First-principles data

Q: What does r²SCAN+rVV10 give for the etch step (*O)SiF3 + Cl2(g) → *OCl + SiClF3(g) (Cl2 breaking the last Si-O back bond; once the site has reacted with 3 HF) on bare α-quartz SiO2(0001), closed by siloxane bridges (1.44 nm² cell) (remark: one edge is a state of the slab's back)?
A: The position of the slab's highest filled level prior to reaction, with the vacuum level set to zero is -8.59 eV, the vacuum-aligned LUMO level of the starting slab is -2.35 eV and the highest occupied orbital energy ε_HOMO of the slab relative to E_vac (post-step, any volatile product removed) is -7.72 eV.